F solute at the Σ7(0001) twist GB in hcp Ru (GB solute coverage = 0.75 atoms nm⁻²) was studied in RPBE (remark: the same calculation in r2SCAN missed its lab check), where its lowest segregation energy E_seg,min with respect to the most stable solute site in bulk Ru (negative if bound) equals -1.51 eV.